| crystal | space group | functional | result |
|---|---|---|---|
| InNbRuS5 | R3m | r²SCAN+rVV10 | density 4.92 g/cm³; energy above competing phases 262 meV/atom; cohesive energy 4.63 eV/atom; states at Fermi level 0.44 per eV per atom |
| ZrTiVMn3 | P63mc | r2SCAN | largest atomic moment 2.71 μB; magnetisation 0.43 T; size of the spin polarisation at Fermi level 17 % |